Calculated properties

atomic O adsorbed on Ru/Si-terminated CsCl-type RuSi(110) precovered with 12.3 O per nm², surface cell area 0.97 nm²
functional: rev-vdW-DF2
remark: the surface itself rearranges; the layer rearranges into a higher form than its reference, and a lower one may exist; the layer has a lower arrangement that the search missed; the search may have missed a lower arrangement of the layer; may include a further rebuilding of the surface
nearest-neighbour O_ads–Si_surf distance: 1.68 angstrom
nearest-neighbour O_ads–Ru_surf distance: 2.00 angstrom

OH on Si(111) terminated by one F atom per surface Si atom, intact molecule, surface coverage 0.87 nm^-2
functional: r2SCAN+rVV10
remark: an idealized termination; a bond of the surface opens
shortest interfacial O-Si bond, adsorbate O to substrate Si: 1.65 angstrom
largest change in oxygen-hydrogen bond length on adsorption: -0.007 angstrom